Calculated properties

With r2SCAN meta-GGA, we obtain for Ga-site Na in GaP a distance between Na and its nearest neighbor P in the 0 charge state of 2.58 Å, an off-center displacement of Na (charge state 0) of 0.43 Å, a distance between Na and its nearest neighbor P in the -1 charge state of 2.53 Å, an off-center displacement of Na (charge state -1) of 0.36 Å, a distance between Na and its nearest neighbor P in the -2 charge state of 2.50 Å and an off-center displacement of Na (charge state -2) of 0.06 Å.

With r2SCAN meta-GGA, we obtain for Al-site Na in zincblende AlP (remark: this charge state isn't settled) a distance between Na and its nearest neighbor P in the +1 charge state of 2.75 Å and an off-center displacement of Na (charge state +1) of 0.80 Å.